InGaAlP$_3$ (space group Cm, #8), neutral P-site vacancy (next to 1 Al, 2 Ga and 1 In), biaxial ε$_∥$ = +1.6%, (100) plane in the ordered lattice's basis, cell size 36 atoms
functional: GGA-PBEsol
remark: doubtful
net μ$_{spin}$ per cell: 0.216 μB
highest spin moment of any atom: 0.024 μB

titanium dioxide-II, Nb atom occupying a Ti lattice site, 12.5% Nb doping
functional: GGA-PBE
net μ$_{spin}$ per cell: 0.984 μB
highest spin moment of any atom: 0.186 μB